When a Vac<sub>Ga</sub>[0] center in orthorhombic BaZnGa (Pnma) (pure-element reservoirs, 24-atom supercell) is calculated with PET-OMAD-S (machine-learned potential), the defect formation energy is 1.09 eV. When a Vac<sub>Sc</sub>[0] center (14-fold site) in rhombohedral Sc<sub>3</sub>Pt<sub>4</sub>In (R-3m) (pure-element reservoirs, 32-atom supercell) is calculated with r²SCAN, the defect formation energy is 3.45 eV.